Computed values

With DFT-r2SCAN, we obtain for Zn3Rh4Ta (space group P4/mmm) an average interband dielectric loss factor ε″ over the 800–2500 nm band of 27.